Crystal, Symmetry, Theory, Calculated bandgap energy [eV], lab value
sulfur (S), C2/c, r²SCAN, 2.4, S (Fddd): band gap 2.5 eV